We ran DFT (LDA) on SnSi4Ge (Cm) and found that its mean density of states in a window of roughly ±0.4 eV centred on EF is 0.134 states/eV per atom. We ran DFT (r2SCAN) on ordered In0.2Al0.8N (R-3m) and found that its lowest optical-branch frequency at the BZ center (negative for an imaginary mode) is 121.7 cm-1, its isotropic average of the lattice thermal conductivity tensor at room temperature is 18.02 W/m·K, its lattice thermal conductivity perpendicular to the c axis at room temperature is 21.02 W/m·K, its c-axis lattice thermal conductivity at room temperature is 12.01 W/m·K and its average κL at room temperature (isotopically pure) is 18.04 W/m·K.